Computed values

- Sc$_{4}$Al$_{3}$N$_{7}$ (C2/m), neutral aluminum vacancy ($\mathrm{V_{Al}}$) (site 2 of 2), 42 atoms per supercell: r2SCAN meta-GGA mean outward displacement of first-shell atoms from the defect site 0.145 Å, max. displacement of host atoms 0.196 Å